Simulation summary

1. Ca2GeSi (P2_1/m, no. 11): r2SCAN meta-GGA elastic constant (C44) 49.6 GPa, elastic constant (C55) 35.3 GPa, elastic constant (C66) 40.0 GPa, elastic constant (C15) -0.5 GPa, elastic constant (C25) 0.1 GPa, elastic constant (C35) 2.4 GPa